Computed values

Task: estimate the HSE06 ΔSCF on r2SCAN+rVV10 geometries result for a C atom (in C8H19HfN2; bonded to H, N, C and Hf) of the adsorbed product of the step O-Hf(NEt2)3* → O-Hf(NEt2)(NEtCHMe)* + HNEt2 (earlier: Hf(NEt2)4 binds at O-H and loses NEt2 as HNEt2) on OH-terminated α-cristobalite SiO2(101) bearing 4.9 single Si–OH groups per square nanometer (coverage 0.61 per nm²) (remark: its lab check passed, but had no case like this; the product may have lower forms).
Answer: C 1s BE (vs. E_vac of the adsorbate-free surface, one-point calibration to experiment) 288.84 eV